Simulation summary

Compound	System	Functional	Remark	Gibbs free energy barrier at 25 °C (largest rise from the reactants or any preceding minimum) [kJ/mol]	Base-10 logarithm of the per-bond Eyring rate in s⁻¹ at 25 °C and an etchant concentration of 1 mol L⁻¹	Eyring log(k2/M⁻¹ s⁻¹) per bond at 25 °C and infinite dilution
HF-mediated Ge–O bond scission in the SiGe model cluster GeH2(SiH3)-OH in water	3 additional explicit H₂O, etchant at 1 mol L⁻¹, associative reaction path	ωB97M-V/SMD//B3LYP-D4	this method missed its lab check	63.8	1.6	1.6